First-principles data

Task: estimate the vdW-DF2 result for HfCp2Me2 adsorbed on bare θ-TaN(0001), ending in Ta (coverage 1.12 × 10¹⁴ cm⁻², molecular state) (remark: partly dissociated, with a bond stretched by over 18%; the surface is metastable, as it has a lower form; at best metastable, as a reacted form is lower in r2SCAN+rVV10).
Answer: shortest bond from adsorbate C to surface Ta 2.16 Å